Computed values

non-crystalline SiO₂ with 4.1 surface OH per nm², reaction O-H* + O-VO(OiPr)2* → (O)2VO(OiPr)* + iPrOH (later ligand exchange; following O-H* + VO(OiPr)3 → O-VO(OiPr)2* + iPrOH; the grafted V is bonded to one O of the surface), 1.45 nm² simulation cell by RPBE//r2SCAN+rVV10 (remark: not checked against measurements; one patch of a glass that a learned potential made) => reaction energy to the separated products 0.44 eV, reaction energy to the adsorbed products, before desorption 0.77 eV, E_des of the gaseous product -0.33 eV
elementary step AlH(CH₃)₂* + RuCl₄* → AlH(CH₃)₂Cl* + RuCl₃* on Al/Ru-terminated RuAl(110) by r2SCAN+rVV10//rev-vdW-DF2 (remark: this method puts whole depositions too far uphill; the slab's lower magnetic state isn't used) => reaction energy with each species adsorbed separately 0.82 eV
N₂H₄* → NH₂NH* + H* on Mo(321) already carrying 6.3 × 10¹⁴ Br adatoms/cm², periodic surface cell of 1.11 square nanometres by rev-vdW-DF2 (remark: not checked against measurements) => reaction energy with each species adsorbed separately -0.86 eV
Al(111) surface, no adsorbates or surface termination groups, reaction Ta(NMe2)5 → Ta(NMe2)4* + NMe2* (dissociative adsorption), 1.10 nm² simulation cell by rev-vdW-DF2//r2SCAN+rVV10 (remark: not checked against measurements; a structure isn't fully relaxed) => energy change on going from the separated reactants to the product -0.29 eV
reaction Co(tmeda)(C2H4)Cl* → Co(tmeda)Cl* + C2H4* on Co(0001), tmeda: tetramethylethylenediamine by optB88-vdW//rev-vdW-DF2 (remark: this method puts whole depositions too far uphill; a bond is so stretched that an adsorbate may be little more than its pieces; a pose with a barely broken bond is lower) => reaction energy with each species adsorbed separately -0.61 eV
Rh(acac)2(ad) → Rh(CH₃C(O)CHC(CH₂)O)(acac)(ad) + H(ad) on the (100) face of rhodium, acac: acetylacetonate by RPBE//rev-vdW-DF2 (remark: this method puts whole depositions too far uphill) => reaction energy with each species adsorbed separately -0.42 eV
Ru(10-10) with 1.1×10¹⁴ cm⁻² Cl adsorbed on the terrace, etch step *RuO2 + *Cl → RuO2Cl(g) (the Ru is an adatom, and takes Cl from the terrace), in-plane supercell area: 0.92 nm2 by r2SCAN+rVV10 (remark: not checked against measurements; r2SCAN+rVV10's magnetism here may be an artefact; the open-shell product is less sure) => reaction energy to the separated products 7.20 eV, desorption energy (E_des) of the gas-phase product 6.74 eV
surface reaction N₂O(ads) → N₂(ads) + O(ads) on Ir(111) precovered with 1.9 ethylcyclopentadienyl groups per nm², periodic surface cell of 1.61 square nanometres by optB88-vdW//rev-vdW-DF2 (remark: not checked against measurements) => reaction energy with each species adsorbed separately -1.99 eV
HI* → H* + I* on Si-terminated tetragonal MoSi₂(112) with 6.5 I/nm² precoverage, periodic surface cell of 1.24 square nanometres by optB88-vdW//rev-vdW-DF2 (remark: not checked against measurements; the surface itself rearranges; the layer rearranges into a lower form than its reference; the layer rearranges into a higher form than its reference, and a lower one may exist; the layer has a lower arrangement that the search missed) => reaction energy with each species adsorbed separately -0.42 eV
the reaction Co(CH3CH(CH3)NCHCNCH(CH3)CH3)(iPr-dad)* → Co(iPr-dad)* + CH3CH(CH3)NCHCNCH(CH3)CH3* on Co/Si-terminated CoSi2(110), iPr-dad: 1,4-diisopropyl-1,4-diazabutadiene by rev-vdW-DF2 (remark: this method puts whole depositions too far uphill) => reaction energy with each species adsorbed separately -2.17 eV
the reaction Hf(NH3)I3* → Hf(NH3)I2* + I* on Hf/N-terminated HfN(100) by RPBE//rev-vdW-DF2 (remark: this method puts whole depositions too far uphill) => reaction energy with each species adsorbed separately -0.19 eV
reaction Ni(Me-amd)* → Ni(CH3NC(CH3)NCH2)* + H* on Al-terminated Ni2Al3(10-11), Me-amd: N,N'-dimethylacetamidinate by RPBE//rev-vdW-DF2 (remark: this method puts whole depositions too far uphill) => reaction energy with each species adsorbed separately -0.11 eV